Computed values

Q: What does GFN1-xTB (tight binding) give for ordered Ge0.4Si0.6 [C2/m, #12] (-1.2% (001) biaxial strain)?
A: The calculated smallest valence-to-conduction band gap at the same k-point is 0.539 eV.

Task: estimate the rVV10 result for WMo3O12 [Pm] (+1.2% biaxial strain in the (001) plane).
Answer: strain energy 2.657 meV per atom and average of the two in-plane principal stresses (tension taken as positive) 2.662 GPa

Q: What does AM05 give for TiSiO4 [F-43m, #216]?
A: The cell volume per atom is 20.6 Å^3/atom.

Task: estimate the DFT (LDA) result for ordered Cd0.75Zn0.25Te [P3m1, #156].
Answer: effective mass of electrons 0.06 m0

Task: estimate the DFT-PBE result for Sn2Ge3SiN8 [C2, #5] (+2.4% (001) biaxial strain).
Answer: effective mass of electrons 0.15 m0

Q: What does DFT-r2SCAN give for MnSnCl6 [R3] (+3% biaxial strain in the (0001) plane, other dimensions held)?
A: The largest local magnetic moment (spin contribution) is 4.420 Bohr magnetons.

Task: estimate the AM05 result for ZnRuP2 [R3m] (+2.4% biaxial strain in the (0001) plane, other dimensions held).
Answer: D(E) averaged from about 0.2 eV below to about 0.2 eV above EF 0.801 states/eV per atom and average electron speed at the Fermi level 3.393 10⁵ m/s

Task: estimate the DFT-PBEsol result for PtPdGeSi [Pm, #6].
Answer: D(E) averaged from about 0.2 eV below to about 0.2 eV above EF 0.247 states/eV per atom

Q: What does PET-OMat-S (machine-learned potential) give for ZrMo3Fe3Ge6 [Cmm2] (remark: not the ground state)?
A: The cell volume per atom is 15.5 Å^3/atom.

Q: What does PET-OMat-S (machine-learned potential) give for In2Ga2SeTe3 [Pmm2, #25] (at p = 4.5 GPa)?
A: The cell volume per atom is 25.2 Å^3/atom.

Q: What does rSCAN give for ordered W0.4Mo0.6 [R-3m, #166] (at p = 2.5 GPa)?
A: The cell volume per atom is 16.0 Å^3/atom.

Task: estimate the DFT-PBEsol result for ordered Si0.5Ge0.5 [I212121, #24].
Answer: compression modulus 81 GPa